First-principles data

## a single Co adatom on Ag(110)
r2SCAN+rVV10 results
remark: the adatom is metastable, as it's lower once it enters or rearranges the surface
energy change on swapping places with a surface atom: -0.059 eV

## Mo monomer on Al(111) with a quarter of the first-layer atoms replaced by Pb
r2SCAN+rVV10 results
remark: the adatom is metastable, as it's lower once it enters or rearranges the surface; functionals disagree on its spin; the added element's arrangement is assumed
energy change on swapping places with a surface atom: -2.820 eV